First-principles data

N on O's site in amorphous Ga-Zn oxide (Ga:Zn = 1:2) by HSE06 (remark: a learned potential made the glass; not checked against measurements, and a related check on crystals missed; a single hole may be bound too weakly) => σ(U) over sites 0.54 eV